Computed values

clean (-111)-oriented monoclinic HfO2 surface, surface Hf atom (bonded to 6 O, and to Co of the adsorbate; 1.1 Å below the adsorbate-free surface's top heavy atom) beside intact adsorbed CoCp(CO)2, coverage = 0.76/nm2; r2SCAN ΔSCF on r2SCAN+rVV10 geometries (remark: its lab check passed, but had no case like this; less sure for a transition metal in a compound); initial-state part of the Hf 4f7/2 shift (relative to the substrate's own line): 0.09 eV